Computed values

According to r2SCAN, the (100) surface of Hf2PtGa2 (C2/m) (9.0 Å film) has an E_surf of 2.0 J m⁻². According to PBEsol, the (110) Ni₅In₃Sn₂ surface (Cmcm) (t_film = 7.9 Å) has an E_surf of 1.5 J m⁻². According to r2SCAN, the (100) NaAg₂Cl₃ surface (I4/mmm) (t_film = 5.8 Å) has an E_surf of 0.4 J m⁻². According to HSE06, the (001) WTiO₄ surface (P2₁) (t_film = 15.2 Å) (remark: doubtful: it includes the strain energy of another functional's geometry) has an E_surf of 1.2 J m⁻². At the HSE06 level, the (001) BaCa₂Sn surface (Cmcm) (t_film = 9.0 Å) (remark: doubtful: it includes the strain energy of another functional's geometry) shows an E_surf of 0.6 J m⁻². According to PBEsol, the (010) MgCdHgS₃ surface (Imm2) (t_film = 4.1 Å) has an E_surf of 0.4 J m⁻². According to r2SCAN, the (110) RuCo₂GeSi₂ surface (P4mm) (t_film = 6.1 Å) (remark: doubtful) has an E_surf of 1.2 J m⁻². According to LDA, the (100) surface of UCoAs2 (P4/nmm) (7.8 Å film) (remark: doubtful: it includes the strain energy of another functional's geometry) has an E_surf of 1.5 J m⁻². According to HSE12, the (001) surface of V2TiO5 (Cmcm) (14.6 Å film) (remark: doubtful: it includes the strain energy of another functional's geometry) has an E_surf of 1.2 J m⁻². At the PET-MAD-S 1.6 (machine-learned potential) level, the (111) Ti₆CSb₂ surface (Fm3̄m) (t_film = 9.6 Å) shows an E_surf of 1.3 J m⁻². According to PBEsol, the (11-20) surface of Hf2ZrN2 (R3m) (6.4 Å film) has an E_surf of 2.5 J m⁻². At the HSE06 level, the (010) Ba₂In₂Bi₂P surface (C2/m) (t_film = 8.6 Å) (remark: doubtful: it includes the strain energy of another functional's geometry) shows an E_surf of 0.4 J m⁻². At the PET-OMat-S (machine-learned potential) level, the (0001) Ag₇Cu₂ surface (R3̄) (t_film = 13.6 Å) shows an E_surf of 0.7 J m⁻². According to PBEsol, the (010) Ta₃Mo surface (Immm) (t_film = 6.9 Å) has an E_surf of 2.8 J m⁻². At the r2SCAN level, the (100) ordered ZnS₀.₂Se₀.₄Te₀.₄ surface (I4̄m2) (t_film = 4.1 Å) shows an E_surf of 0.3 J m⁻². At the r2SCAN level, the (0001) BaMo₃Te₃ surface (P6₃/m) (t_film = 11.4 Å) shows an E_surf of 0.8 J m⁻².